compound  space group  case  method  strain normal to the (0001) plane [%]
InAl3P2As2  R3m  +1% biaxial strain in the (0001) plane  r2SCAN  -0.505
InAl2NAs2  P3m1  +3% biaxial strain in the (0001) plane  r2SCAN  -1.431
alpha-NaFeO2-type SrHfN2  -  -1% biaxial strain in the (0001) plane  r2SCAN  0.401
Pb2SnSTe2  P3m1  -0.8% biaxial strain in the (0001) plane  r2SCAN  0.960